Simulation summary

Calculations on triclinic GeP₃SbSiZn₂ in P1 with HISS yield a directionally averaged hole effective mass (harmonic mean) of 0.243 m₀, an arithmetic mean of the Voigt and Reuss shear moduli of 53.62 GPa, a VRH-averaged elastic modulus E of 132.4 GPa, an ω_max(Γ) of the simulation cell of 487.1 cm⁻¹, a Poisson's ratio νH in the Hill approximation of 0.235 and a longitudinal sound speed in the polycrystalline material of 5.940 km s⁻¹.